formula  symmetry  method  remark  formation energy [eV/atom]  expt.
tetragonal CdAs2  No. 98  SevenNet-0 (machine-learned potential)  -  -0.10  formation enthalpy -17.5 kJ/mol (tetragonal, 298 K)
GaBNP  Pmc21  DFT (LDA)  doubtful: it includes the strain energy of another functional's geometry  -0.47  -
hexagonal HfGe  No. 194  DFT (r2SCAN)  -  -0.65  -
Mo2Ru3Ni  P3m1  DFT (r2SCAN)  -  0.13  -
rhombohedral RbRhSe2  No. 160  DFT (r2SCAN)  -  -0.84  -
tetragonal ScAuAg2  No. 99  hybrid DFT (HSE06)  -  -0.37  -
Ru3PtGeSi3  P4mm  PET-MAD-S 1.6 (machine-learned potential)  -  -0.42  -
tetragonal LaTi2Al4  No. 139  DFT (PBEsol)  -  -0.37  -
tetragonal TaZnPtNi  No. 119  DFT (LDA)  doubtful: it includes the strain energy of another functional's geometry  -0.35  -
NaSr2CsCl6  R3  PET-OMAD-S (machine-learned potential)  -  -2.27  -
rhombohedral Ta2NbMoC3  No. 160  vdW-DF-cx  -  -0.45  -
tetragonal Na2CuAsS4  No. 121  WC  -  -0.49  -
PbCdSn2Te4  Pmmm  DFT (r2SCAN)  -  -0.36  -
BaPdSi2  R-3m  DFT (LDA)  -  -0.67  -
orthorhombic MoNi2  No. 63  hybrid DFT (HSE06)  -  0.09  -
tetragonal ScRhIr2  No. 123  DFT (PBEsol)  -  -0.59  -
monoclinic Na6Ga2As3P  No. 8  DFT (r2SCAN)  -  -0.56  -
monoclinic Sr4RuN4  No. 15  SevenNet-0 (machine-learned potential)  -  -0.49  -
hexagonal ZrAuAl  No. 194  hybrid DFT (HSE06)  -  -0.66  -
hexagonal SrIn5  No. 191  hybrid DFT (HSE06)  -  -0.26  -
chalcopyrite AgAlSe2  No. 122  MACE-MPA-0 (machine-learned potential)  -  -0.63  -
orthorhombic La2Ni2Zn  No. 71  DFT (PBEsol)  -  -0.34  -
TaNb3S8  C2/m  MACE-MPA-0 (machine-learned potential)  doubtful: it includes the strain energy of another functional's geometry  -0.99  -
tetragonal NaMg2InS4  No. 121  hybrid DFT (HSE06)  -  -1.27  -